HfAl [P4/mmm] | r2SCAN, for the best-conducting or the mean polarisation (remark: above a zero of ε1 at 1.73 eV that is too damped to count) | lowest plasmon energy for the most conductive or the average polarisation: 17.01 eV